Within BEEF-vdW, Ga2Al5SiP2Sb6 in No. 1 (far pair) (remark: doubtful: it includes the strain energy of another functional's geometry) is found to have an E_int of the pair (< 0 for attraction) of -0.113 eV. Within DFT-r2SCAN, Zn8BS9 in No. 8 (middle pair) is found to have an E_int of the pair (< 0 for attraction) of -0.280 eV. Within r²SCAN+D4, Be6Cd2Zn4Te11Br in No. 8 (close pair) (remark: doubtful: it includes the strain energy of another functional's geometry) is found to have an E_int of the pair (< 0 for attraction) of -0.809 eV. Zn8CdSe9 in No. 1 (far pair) was studied in SevenNet-0 (machine-learned potential), where its E_int of the pair (< 0 for attraction) equals -0.011 eV. Ti4In9Hg in Pm (middle pair) was studied in DFT-PBEsol (remark: doubtful: the reference from which the result counts may be unsound), where its E_int of the pair (< 0 for attraction) equals 0.003 eV. La6Pd9Au3Si2Sb10 in P1 (middle pair) was studied in DFT-HSE06 (remark: doubtful: it includes the strain energy of another functional's geometry), where its E_int of the pair (< 0 for attraction) equals -0.027 eV. Hf9TiN4 in P-1 (middle pair) was studied in DFT-HSE06 (remark: doubtful: it includes the strain energy of another functional's geometry), where its E_int of the pair (< 0 for attraction) equals -0.094 eV. Within PET-MAD-S 1.6+D3(BJ) (machine-learned potential), Fr6Ga8Sn in Cm (middle pair) is found to have an E_int of the pair (< 0 for attraction) of 0.063 eV. Zn2Pt19Ag15 in No. 1 (close pair) was studied in DFT-r2SCAN (remark: doubtful: the reference from which the result counts may be unsound), where its E_int of the pair (< 0 for attraction) equals -0.245 eV. Within HISS, Pd8Al7Ir in No. 1 (middle pair) (remark: doubtful: it includes the strain energy of another functional's geometry) is found to have an E_int of the pair (< 0 for attraction) of -0.509 eV. Within DFT-HSE06, Y7AuO12 in No. 1 (close pair) (remark: doubtful: two programs disagree under PBEsol) is found to have an E_int of the pair (< 0 for attraction) of -1.888 eV. Within DFT-r2SCAN, Al13Ge2P10Sb5 in No. 1 (close pair) (remark: doubtful: the reference from which the result counts may be unsound) is found to have an E_int of the pair (< 0 for attraction) of 0.262 eV. Zr13Re2Te12 in No. 8 (far pair) was studied in SevenNet-l3i5 (machine-learned potential), where its E_int of the pair (< 0 for attraction) equals 0.653 eV. Ti8Ta2Al4C5Cl in No. 160 (middle pair) was studied in CHGNet 0.3.0 (machine-learned potential), where its E_int of the pair (< 0 for attraction) equals -0.438 eV. ordered La4SbSe2.5S0.5 in No. 69 (close pair) was studied in DFT-HSE06 (remark: doubtful: it includes the strain energy of another functional's geometry), where its E_int of the pair (< 0 for attraction) equals -0.019 eV. Sn2Ge2AsO7 in No. 8 (middle pair) was studied in DFT-PBEsol, where its E_int of the pair (< 0 for attraction) equals -2.276 eV. Pd11SiIn4 in Cm (close pair) was studied in r²SCAN+SOC (remark: doubtful: it includes the strain energy of another functional's geometry), where its E_int of the pair (< 0 for attraction) equals -0.864 eV. Be25As2Te27 in R3m (far pair) was studied in OFR2 (remark: doubtful: it includes the strain energy of another functional's geometry), where its E_int of the pair (< 0 for attraction) equals -0.242 eV. Within optPBE-vdW, Ti8MoSi3C3 in Cmcm (far pair) (remark: doubtful: it includes the strain energy of another functional's geometry) is found to have an E_int of the pair (< 0 for attraction) of 0.180 eV. Pd18Tl2In25 in No. 8 (middle pair) was studied in DFT-HSE06 (remark: doubtful: it includes the strain energy of another functional's geometry), where its E_int of the pair (< 0 for attraction) equals 0.110 eV. Within EAM (force field), Ti4TaW13 in No. 8 (far pair) (remark: doubtful: the cells may differ in a second way, such as a distortion that only some of them made, so their differences needn't come from the stated change) is found to have an E_int of the pair (< 0 for attraction) of 0.078 eV. Nb5CuO6 in No. 123 (far pair) was studied in PET-MAD-S 1.6 (machine-learned potential), where its E_int of the pair (< 0 for attraction) equals 0.093 eV. TaMo7Ga4C4 in P-6m2 (middle pair) was studied in HSE12s (remark: doubtful: it includes the strain energy of another functional's geometry), where its E_int of the pair (< 0 for attraction) equals -0.088 eV. Mg4NiB15 in No. 1 (far pair) was studied in r²SCAN+rVV10 (remark: doubtful: the reference from which the result counts may be unsound), where its E_int of the pair (< 0 for attraction) equals -1.192 eV.